First-principles data

r2SCAN+rVV10 run on perovskite BaTiO3 with 1 La for Ba and 1 Ga for Ti in 8 formula units, one quasi-random cell, stress-free, space group R3m, pseudocubic axes a ≤ b ≤ c (remark: not checked against measurements) finished: length of lattice vector a = 3.983 angstrom, unit-cell dimension b = 3.983 angstrom, lattice constant c = 3.983 angstrom, cell volume per formula unit = 63.17 Å³, avg. ∠M–X–M (X = anion linking MX₆ octahedra) = 173.8 deg, maximum angular distortion of the unit cell from 90° = 0.1 deg
r2SCAN meta-GGA run on amorphous indium gallium zinc oxide with an atomic ratio of In:Ga:Zn = 2:1:3, Zn atom (bonded to 4 O; 3.57 Å from the defect) at an O vacancy (charge 0; the missing O was bonded to 2 In and 2 Zn; nearest metals Zn at 1.4 Å, In at 1.8 Å, Zn at 1.9 Å, In at 2.5 Å and In at 3.5 Å) (remark: not checked against measurements; a learned potential made the glass; with the core hole its sign may differ) finished: initial-state contribution to the Zn 1s binding energy shift from the average over Zn atoms in the defect-free film = -0.04 eV, initial-state Zn 1s core-level shift (CLS) from the same atom's binding energy in the pristine structure = 0.04 eV
DFT (PBEsol) run on P substituting for Co at the coincidence interface of Si-terminated CoSi2(111) with N-terminated wurtzite AlN(000-1), one solute atom per 1.10 nm², matched at 9:13 surface cells, rotated by 13.9°, AlN strained by 0.7% and 0.7% (remark: the same calculation in r2SCAN missed its lab check; an idealized interface, with no sites tried inside the AlN; the conductor would break within itself first) finished: solute-induced change in the work of separation per solute atom in the Rice-Wang model, solute on the CoSi2 side after fracture (negative = embrittling) = -1.50 eV
PBEsol on HSE06 geometries run on HfZrO4 (space group Pc), C on O's site next to W on Hf's site, polar orthorhombic phase, Hf and Zr in alternate (001) planes, charge -1, spin 1/2, on the O site with 1 Hf and 2 Zr at a mean 2.11 Å, about C1 symmetry, nucleus: Zr with 7 O at 2.04 to 2.24 Å, 3.41 Å from the atom with the most spin (remark: hardly checked against measurements for such a metal; the isotropic part is numerically unsure by about 3 MHz; the isotropic part lacks core polarization) finished: a_iso(⁹¹Zr) = -17.1 MHz
rev-vdW-DF2 run on transition-state structure for S diffusing into TaSi2(10-12) (Si termination), 1.0 S atoms/nm², between its most stable site on the surface and that up to 2.15 Å deep finished: S z-coordinate relative to the top atoms of the clean slab (positive towards vacuum) = -1.83 angstrom, nearest S–Si separation = 2.26 angstrom, nearest S–Ta separation = 2.35 angstrom, atoms-in-molecules (AIM) charge of sulfur = -1.28 e
r2SCAN meta-GGA run on polar orthorhombic ZrO2 (space group 29) with cation-site La at 6.25% and compensating O vacancies on 1.56% of the O sublattice, clamped to the polar phase's (111) plane at +1% biaxial strain, in its own lowest orientation, one quasi-random Zr30La2O63 cell (remark: not checked against measurements) finished: smallest pseudocubic lattice constant = 5.120 angstrom, middle pseudocubic lattice parameter = 5.161 angstrom, long-axis lattice parameter of the pseudocubic cell = 5.337 angstrom
r2SCAN on r2SCAN+rVV10 geometries run on unsupported (101) thin film of I41/amd anatase TiO2 with a thickness of 6 metal-atom layers, 2×1 cell, bare, doped with 2 Gd for Ti and 1 O vacancy per 39 Å² cell, dopants in the outermost cation layer (remark: not checked against measurements) finished: solution energy (taking up bixbyite Gd2O3 and giving off rutile TiO2) = 0.617 eV per Gd, ΔE_vac(doped) − ΔE_vac(undoped) with ΔE_vac taken as dopant-side face minus far face = -1.34 eV
HSE06 on r2SCAN geometries run on amorphous indium gallium zinc oxide with an atomic ratio of In:Ga:Zn = 1:3:6, Ga atom (bonded to 4 O at 1.83 to 1.87 Å) (the lower in coupling of 2 such), defect-free, quenched sample 7 (remark: such values missed their lab check; a learned potential made the glass) finished: NQCC C_Q for Ga-71 = -7.5 MHz
HISS run on hexagonal gallium nitride, S_N-V_N pair, net spin 0 μB at charge +2 and 1 μB at charge +1 (remark: the pair isn't bound at some charges; from an extrapolated curve; such barriers missed their lab check, and real ones can be far lower) finished: classical thermal barrier for electron capture from the 1D configuration-coordinate model, starting charge state +2 = 0.05 eV
r2SCAN+rVV10//rev-vdW-DF2 run on reaction Al(EtCp)Cl2* → AlCl2* + (EtCp)* on Al-terminated NiAl(100) (remark: the same calculation in rev-vdW-DF2 missed its lab check) finished: saddle-point energy with respect to the gaseous reactant = -3.43 eV
transition-state theory on PBEsol with r2SCAN+rVV10's prefactor run on single Sb atom adsorbed on monolayer 1T-SnS2 (remark: the same calculation in r2SCAN+rVV10 missed its lab check on barriers) finished: site-to-site jump frequency per path along the easiest direction at 25 °C = 2.1e+08 s⁻¹, site-to-site jump frequency per path along the easiest direction at 100 °C = 1.8e+09 s⁻¹, site-to-site jump frequency per path along the easiest direction at 250 °C = 2.1e+10 s⁻¹, site-to-site jump frequency per path along the easiest direction at 400 °C = 8.1e+10 s⁻¹
HSE06 on r2SCAN+rVV10 geometries run on polar orthorhombic Hf0.5Zr0.5O2 (space group 29) with cation-site Sc at 12.5% and compensating O vacancies on 3.12% of the O sublattice, (001) film at 0% biaxial strain, one quasi-random Hf14Zr14Sc4O62 cell, uniform polarization reversal with the polar and spacer layers swapping roles finished: calculated bandgap (at the transition state) = 5.41 eV
HSE06-D3//r2SCAN+rVV10 run on Cl2 adsorbed on fluorinated anatase TiO2(101), with 5.2 terminal F and 5.2 bridging F per nm², coverage 0.86 per nm², intact (remark: not checked against measurements) finished: electronic adsorption energy ΔE_ads, exothermic negative = -0.29 eV
r2SCAN meta-GGA run on amorphous In-Zn mixed oxide with a molar In-to-Zn ratio of 1:2, Zn atom (neighbours O at 1.94, 2.02, 2.05 and 2.23 Å; H at 1.66 Å; nearest metal In at 2.90 Å; 1.66 Å from the defect) at an O vacancy holding two H (charge 0; as two H on metals; the missing O was bonded to 2 In and 1 Zn; nearest metals Zn at 1.8 Å, In at 1.9 Å, In at 2.4 Å, In at 3.1 Å and Zn at 3.6 Å) (remark: not checked against measurements; a learned potential made the glass; with the core hole its sign may differ) finished: initial-state contribution to the Zn 1s binding energy shift from the average over Zn atoms in the defect-free film = 0.29 eV, initial-state Zn 1s core-level shift (CLS) from the same atom's binding energy in the pristine structure = 0.12 eV
r2SCAN meta-GGA run on TaC (space group Fm-3m), Ca migration by the vacancy mechanism, on Ta's site, paired with a vacancy of Ta finished: QTAIM charge of Ca in the ground-state configuration = 1.26 e, magnetic moment of Ca in the lowest-energy state = 0 μ_B, defect relaxation volume in the ground state = 2.8 Å³, shortest Ca-C distance in the lowest-energy state = 2.32 angstrom
rev-vdW-DF2 run on near-surface outward diffusion of atomic N in the Si-terminated NbSi2(10-12) slab, the most weakly bound atom of an adsorbed layer of 9.8 N atoms/nm² (10 per cell), with the others left on the surface, from its most stable site 2.15 to 4.3 Å deep to that up to 2.15 Å deep (remark: not checked against measurements; the layer reconstructs the surface, and other reconstructions may be lower; a lower minimum on the inner side makes the barrier from there higher; not the effective barrier, as the route passes a lower minimum that would trap the atom) finished: E_TS − E_IS without zero-point energy = 0.68 eV
HSE06 hybrid DFT run on monoclinic hafnium oxide (space group P21/c), Lu_Hf-Nb_Hf pair, charge -1, spin 1/2, about C1 symmetry, nucleus: Nb with 7 O at 2.00 to 2.27 Å, part of the defect and with the most spin finished: Voronoi atomic spin population ρ = 0.768 electrons, PAW-sphere s spin population of the atom = 0.005 electrons, site-projected net spin of p character (PAW sphere) = 0.007 electrons, d-orbital spin population in the atom's PAW sphere = 0.751 electrons
PBEsol on rescaled r2SCAN geometries run on tantalum (space group P42/mnm), interstitial S diffusion (remark: not checked against measurements) finished: diffusion barrier along [001] without ZPE correction = 1.03 eV, E_m along [001] (incl. r2SCAN ZPE) = 1.02 eV
r2SCAN meta-GGA run on amorphous indium gallium zinc oxide with an atomic ratio of In:Ga:Zn = 2:3:1, Ga atom (bonded to 6 O at 1.92 to 2.26 Å), defect-free, quenched sample 4 (remark: such values missed their lab check; a learned potential made the glass; the sign means little, as η is near 1) finished: NQCC C_Q for Ga-71 = -11.6 MHz, quadrupole asymmetry parameter η = 0.96
harmonic transition-state theory on optB88-vdW//rev-vdW-DF2 run on elementary step BH3* → BH2* + H* on Cl-covered Mo(321) with 7.2 preadsorbed Cl atoms per nm², 1.11 nm² cell (remark: the same calculation in rev-vdW-DF2 missed its lab check on clean surfaces' barriers; the layer rearranges into a higher form than its reference, and a lower one may exist; any barrier to entering the layer is left out) finished: log10 of the unblocked reaction probability per gas-surface encounter at 300 °C (no blocking by the layer) = 0.0
r2SCAN meta-GGA run on niobium diboride (space group P6/mmm), vacancy-assisted Rh migration, on Nb's site, paired with a vacancy of Nb (remark: not checked against measurements; the ideal crystal is unstable in this method; activation energies built on it missed their lab check) finished: migration barrier within the (001) plane = 4.55 eV, upper bound on the migration barrier for three-dimensional diffusion = 7.76 eV, maximum saddle-point energy of the dopant-moving jumps, with the lowest dopant–vacancy pair as zero = 1.44 eV
r2SCAN meta-GGA run on ZnTe (space group F-43m), Si on Te's site, charge -2 finished: distance of the silicon atom from its nominal lattice position = 0.00 angstrom
r2SCAN meta-GGA run on extra calcium atom in a borosilicate glass with four B to 15 Si atoms, charge +2, mean over cells' lowest sites (remark: this method missed its lab check; the glass is a bond-switching model) finished: minimum interatomic distance to Ca = 2.40 angstrom
LAK on r2SCAN geometries run on amorphous In-Ga-Zn oxide (In:Ga:Zn = 5:1:6), O atom (bonded to 1 In and 3 Zn; 3.44 Å from the defect) at an O vacancy (charge 0; the missing O was bonded to 2 In and 1 Ga; nearest metals In at 1.6 Å, Ga at 1.7 Å, In at 2.4 Å, Zn at 3.3 Å and In at 3.6 Å) (remark: such values missed their lab check; a learned potential made the glass; it may ionize in a larger cell) finished: nuclear quadrupole coupling constant C_Q of ¹⁷O = -3.14 MHz
HSE06 hybrid DFT run on beta-gallium oxide (space group C2/m), Fe_Ga-In_Ga pair, charge 0, spin 5/2, on the Ga site with 6 O at a mean 2.00 Å and the Ga site with 6 O at a mean 2.00 Å, about C1 symmetry, nucleus: Ga with 4 O at 1.82 to 1.85 Å, 3.35 Å from the atom with the most spin (remark: the isotropic part lacks core polarization) finished: ⁶⁹Ga principal hyperfine coupling constant (smallest in magnitude) = 5.98 MHz, intermediate-magnitude principal value of the ⁶⁹Ga hyperfine tensor = 6.55 MHz, gallium-69 hyperfine parameter along the principal axis of strongest coupling = 8.95 MHz
rev-vdW-DF2//r2SCAN+rVV10 run on SiO2(101) (α-cristobalite, 4.9 single silanols/nm²), reaction O-H* + BCl3 + NH3 → O-BCl2* + NH3·HCl (first ligand exchange), 1.63 nm² cell (remark: r2SCAN+rVV10 missed its lab check on barriers; a higher saddle may lie on the way; the saddle covers only a later part of the step; the saddle covers only part of the step) finished: reverse barrier height measured from the adsorbed product state = 0.00 eV
ωB97M-V//r2SCAN+rVV10 run on HfF4(-111), reaction Hf(CH3)2* + 2 F* → Hf vacancy + HfF2(CH3)2(g) at a top Hf atom (originally bonded to 6 F), 1.78 nm² cell (remark: not checked against measurements) finished: desorption energy of the etching product = 2.79 eV
CCSD(T)//ωB97X-D3(BJ) run on formation of RhH(GeH3)Cl(PF3) from RhCl(PF3) and GeH4 by gas-phase oxidative addition (remark: the same calculation in ωB97M-V missed its lab check on activation energies; a lower saddle may exist; its basis overbinds saddles with such heavy atoms, so the barrier is probably too low) finished: enthalpy of the activated complex at 298 K relative to the separated-reactant asymptote (triplet route, elementary step 2 of 2) = 37.2 kJ mol⁻¹
DD-PBE0 on HSE06 geometries run on cubic diamond (carbon), Al_C-V_C pair, charge -1, spin 1, about D3d symmetry, nucleus: C with 4 C at 1.54 to 1.55 Å, 2.46 Å from the atom with the most spin, mean of 6 alike finished: isotropic ¹³C hyperfine coupling constant = 4.89 MHz, ¹³C anisotropic hyperfine parameter b (A∥ = a + 2b) = 1.09 MHz, Voronoi atomic spin population ρ = 0.015 electrons
ωB97M-V/SMD//B3LYP-D4 run on aqueous-phase scission of the silicon–oxygen bond in SiF3-OSiH3 (a molecular model for SiO2) by the F⁻ ion, 6 further explicit waters, etchant at 1 mol/L, associative path (remark: this method missed its lab check) finished: electronic energy of the adduct formed as the fourth intermediate, taking the reactants at infinite separation as zero = -87.9 kJ mol⁻¹, electronic energy change from the separated reactants to the fifth transition state (silicon–oxygen bond cleavage) = -79.0 kJ mol⁻¹, electronic energy of the post-reaction complex with respect to the separated reactants = -91.3 kJ mol⁻¹
PBEsol at r2SCAN's lattice run on wurtzite aluminum nitride, Be_Al-H_i pair, charge 0, C3v symmetry, local vibrational mode: the only one, mainly a stretch of N-H finished: harmonic frequency = 3390 cm^-1
HSE06 on r2SCAN geometries run on amorphous Ga-Zn mixed oxide with a molar Ga-to-Zn ratio of 1:1, Ga atom (bonded to 4 O; 3.27 Å from the defect) at an O vacancy holding two H (charge 0; as two H on metals; the missing O was bonded to 2 Ga and 1 Zn; nearest metals Ga at 1.8 Å, Zn at 2.0 Å, Zn at 3.0 Å, Zn at 3.1 Å and Ga at 3.2 Å) (remark: such values missed their lab check; a learned potential made the glass; includes a lasting rearrangement of the glass) finished: NQCC C_Q for Ga-71 = 6.2 MHz